Simulation summary

With BEEF-vdW, we obtain for Pb3CdTe4 (Pmmm) an atomic volume of 34.9 Å^3/atom.
With optB88-vdW+U, we obtain for ZnIn2Se4 (P-42m) (+2% equibiaxial strain in (001), other strain components zero) a strain energy E_s of 5.060 meV atom⁻¹ and a mean biaxial stress (tension positive) of 1.505 GPa.
With DFT-r2SCAN, we obtain for HfCoZnIn (Imm2) a calculated band gap of 0.00 eV.
With r2SCAN+rVV10, we obtain for hexagonal BN (remark: doubtful) a unit-cell parameter c of 6.525 Å. In experiments on it, a = 2.504, c = 6.66 Å (hexagonal (h-BN)).
With DFT-r2SCAN, we obtain for chalcopyrite AgTlSe2 (I-42d) a lowest optical-branch frequency at the BZ center (negative for an imaginary mode) of 23.93 cm-1.
Calculations on RbCrF6 (R-3) (-1.2% biaxial strain parallel to (0001)) with LDA+U yield an atomic volume of 13.0 Å^3/atom.
Calculations on SrPbSO6 (P312) with DFT-PBEsol (remark: doubtful) yield a hole effective mass m_h* harmonically averaged over directions of 4.329 m₀.
Calculations on AlBP2 (P3m1) (constrained to the GaBP2 lattice) with rev-vdW-DF2 yield a calculated band gap of 0.64 eV.
Calculations on RhAuCu4 (F-43m) with vdW-DF-cx yield an atomic volume of 12.8 Å^3/atom.
Calculations on ε-FeSi (+3% biaxial strain parallel to (001)) with DFT-PBEsol yield an atomic volume of 11.1 Å^3/atom.
With DFT-PBEsol, we obtain for Ti4AuSiC2 (P-6m2) a C44 of 89.29 GPa, a Poisson's ratio from the Hill-averaged bulk and shear moduli of 0.272, a longitudinal sound velocity v_l (polycrystalline) of 6.581 km/s, a shear sound speed (polycrystalline) of 3.685 km/s and a θ_D from elastic constants of 518.6 K.
Calculations on CdO (P6_3mc) with HSE03 yield a calculated smallest direct gap of 0.797 eV. When CdO (rocksalt, Fm-3m) is measured, the smallest direct gap is 2.3 eV (optical band gap).
With DFT-PBEsol, we obtain for Mg2ZnAs2 (P3m1) (-2.25% biaxial strain parallel to (0001)) a strain energy E_s of 9.622 meV atom⁻¹ and a mean biaxial stress (tension positive) of -3.538 GPa.
Calculations on MgCu2HfTe4 (I-42m) with DFT-HSE06 yield a calculated smallest direct gap of 1.865 eV.
With MACE-MPA-0 (machine-learned potential), we obtain for ordered GaP0.8Sb0.2 (Cm) an atomic volume of 22.4 Å^3/atom.
Calculations on BaSr3Ni4Si4 (I4mm) (+0.75% biaxial strain in the (100) plane) with DFT-r2SCAN yield a unit-cell parameter c of 18.27 Å, a mass per unit volume of 4.178 g/cc, a mean nearest-neighbour distance of 2.599 Å, a min. Ni–1NN distance of 2.271 Å, a d_max from Ni to its first coordination shell of 2.286 Å and a (100) out-of-plane strain of -0.362 %.